DFT results

Ag₃IrSc₄ (space group #123) by r2SCAN -> plasma energy 5.04 eV, RMS Fermi velocity 5.07 ×10⁵ m/s, ρλ 10.4 ×10⁻¹⁶ Ω m², lowest plasma frequency ωp 4.98 eV, largest intraband plasma frequency 5.08 eV, product of bulk resistivity and mean free path (ρ0λ) along the optimal axis 10.1 ×10⁻¹⁶ Ω m²
Ag₂Rb₂GeSe₄ (space group #70) by r²SCAN+rVV10 -> electron effective mass me* along the c direction 0.22 m_e, me* along b 0.26 m_e, me* along a 0.35 m_e
Al₂Na₇Sb₅ (space group #11) by r²SCAN+rVV10 -> Vzz(Al) -0.47 ×10²¹ V/m², EFG asymmetry parameter η at the Al site 0.79, magnitude of CQ(Al) 1.67 MHz, highest pure quadrupole resonance frequency of aluminum 0.457 MHz
SrGeN₂ (space group #14) by r2SCAN -> calculated bandgap energy 3.2 eV
CsMg4Mn6O15 (space group Im-3m) by r²SCAN+U -> real relative permittivity (n² − k²) at 633 nm 2.9, optical dielectric constant (imaginary part, 633 nm) 0.91
Na₆Ge₂Se₇ (space group #15) by HSE06 -> calculated smallest valence-to-conduction band separation at the same k-point 2.68 eV, calculated SOC-corrected band gap 2.63 eV
As₁₆Te₃ (space group #166) by r²SCAN+rVV10 -> imaginary dielectric function ε2 (interband only) at 0.5 eV 47, imaginary dielectric function ε2 (interband only) at 0.75 eV 40, imaginary dielectric function ε2 (interband only) at 1 eV 36, imaginary dielectric function ε2 (interband only) at 1.25 eV 44, imaginary dielectric function ε2 (interband only) at 1.5 eV 32, imaginary dielectric function ε2 (interband only) at 2 eV 34
MnGaBr2F (space group P4/mmm) by r²SCAN+U -> E_f -1.4 eV atom⁻¹